{"compound": "aqueous [FeCl2(OH)(H2O)2]⁻", "system": "trigonal bipyramidal, quintet", "method": "ωB97M-V/SMD//B3LYP-D4 with no outer waters", "HOMO energy [eV]": -7.973, "lowest unoccupied MO energy (orbital may be spatially diffuse) [eV]": 0.654, "continuum-model energy of solvation [kJ mol⁻¹]": -277.1, "electric dipole moment with respect to the center of mass [D]": 2.93}